Calculated properties

Task: estimate the r²SCAN result for ordered Sc₀.₅Ga₀.₅N (No. 166) (+2% strain applied along the [0001] axis).
Answer: E_strain 5.244 meV/atom and uniaxial tensile stress (negative in compression) 8.230 GPa

Q: What does r²SCAN+D3(BJ) give for Ca₃GeO₈Sr₃ (No. 12) (+1.5% isotropic strain within the (001) plane)?
A: The E_strain is 4.935 meV/atom and the direction-averaged in-plane stress σ_ip (positive for tension) is 3.349 GPa.

Task: estimate the PET-MAD-S 1.6 (machine-learned potential) result for tungsten(IV) oxide (No. 225) (+0.5% isotropic strain within the (001) plane).
Answer: E_strain 0.978 meV/atom and direction-averaged in-plane stress σ_ip (positive for tension) 3.198 GPa

Task: estimate the SevenNet-l3i5 (machine-learned potential) result for Ag₈Al (No. 139) (-1.5% isotropic strain within the (110) plane).
Answer: E_strain 1.806 meV/atom and direction-averaged in-plane stress σ_ip (positive for tension) -1.149 GPa

Q: What does PET-OMat-S (machine-learned potential) give for niobium diphosphide (No. 12) (-1% isotropic strain within the (001) plane)?
A: The E_strain is 2.808 meV/atom and the direction-averaged in-plane stress σ_ip (positive for tension) is -2.611 GPa.

Q: What does MACE-MPA-0 (machine-learned potential) give for NbRhGe (F-43m) (+0.5% uniaxial strain along [110])?
A: The E_strain is 0.250 meV/atom and the uniaxial tensile stress (negative in compression) is 0.886 GPa.

Task: estimate the r²SCAN result for B19 MoIr (Pmma) (-2% uniaxial strain along [001]) (remark: doubtful).
Answer: E_strain 9.723 meV/atom

Task: estimate the PBEsol result for AlBiGaSb (No. 9) (+4.5% shear, axes [001] and [010]).
Answer: E_strain 5.306 meV/atom and σ_shear 1.265 GPa

Task: estimate the r²SCAN+D3(BJ) result for n = 3 Ruddlesden–Popper O₁₀Sr₄Ti₃ (-1% isotropic strain within the (001) plane).
Answer: E_strain 2.793 meV/atom and direction-averaged in-plane stress σ_ip (positive for tension) -3.657 GPa

Task: estimate the MACE-MPA-0 (machine-learned potential) result for AlAs₃In₃P (No. 160) (+1.5% strain applied along the [11̄00] axis).
Answer: E_strain 1.274 meV/atom and uniaxial tensile stress (negative in compression) 1.010 GPa

Q: What does r²SCAN give for aluminium nitride (No. 225) ((001)-plane biaxial strain: +1%, cell clamped out of plane)?
A: The E_strain is 3.055 meV/atom and the direction-averaged in-plane stress σ_ip (positive for tension) is 6.156 GPa.

Q: What does r²SCAN give for Li₃PSe₃Te (No. 8) (+1.5% isotropic strain within the (100) plane)?
A: The E_strain is 1.793 meV/atom and the direction-averaged in-plane stress σ_ip (positive for tension) is 0.763 GPa.

Q: What does PET-MAD-S 1.6+D3(BJ) (machine-learned potential) give for O3-NaCoO2 (R-3m) (-1% biaxial strain in the (0001) plane)?
A: The E_strain is 2.206 meV/atom and the direction-averaged in-plane stress σ_ip (positive for tension) is -3.933 GPa.

Task: estimate the optB88-vdW result for rutile magnesium difluoride (No. 136) (+1.5% shear, axes [001] and [110]).
Answer: E_strain 0.448 meV/atom and σ_shear 0.811 GPa

Q: What does PBEsol give for AlBNP (No. 26) (+1.5% isotropic strain within the (100) plane)?
A: The E_strain is 5.818 meV/atom and the direction-averaged in-plane stress σ_ip (positive for tension) is 5.424 GPa.

Q: What does PBEsol give for Cd₂MgS₃ (No. 164) (+1.5% isotropic strain within the (0001) plane)?
A: The E_strain is 3.719 meV/atom and the direction-averaged in-plane stress σ_ip (positive for tension) is 2.061 GPa.